DFT results

Compound & System & Method & Remark & Vertical emission energy for radiative capture of an electron by the defect in charge state +3 [eV] & E$_{opt}$ (vertical), electron photoionization to the conduction band from charge +2 [eV] & E$_{em}$ for hole capture at q = +2 (vertical, if radiative) [eV] & Vertical photoionization energy for hole emission from charge state +3 [eV] \\
\hline
corundum (Al$_{2}$O$_{3}$) & Pt interstitial defect ($\mathrm{Pt_{i}}$), net spin 1 μB at charge +3 and 0 μB at charge +2 & DD-r²SCAN & the same atoms are lower as another defect; a lower electronic state was found; such values missed their lab check & 4.58 & 7.99 & 2.16 & 5.57 \\